Simulation summary

compound & symmetry & system & theory & remark & isotropic ²⁷Al hyperfine coupling a [MHz] & axial ²⁷Al hyperfine coupling b (A∥ = a + 2b) [MHz] \\
\hline
wurtzite AlN & P63mc & Y dopant on an Al site, charge +1, spin 1/2, about Cs symmetry, nucleus: Al with 4 N at 1.85 to 1.91 Å, 1.91 Å from the atom with the most spin, mean of 2 alike & DFT-HSE06 & the isotropic part lacks core polarization & -26.5 & 0.76 \\